Computed values

| Compound | Symmetry | Method | Formation energy [eV per atom] | measured |
|---|---|---|---|---|
| UO3 | Pm-3m | r2SCAN+D4 | -3.23 | formation enthalpy = -1209 kJ/mol, or -3.133 eV/atom (δ, 298.15 K) |
| Th3Sb2Te | P4/mmm | r²SCAN | -1.05 | - |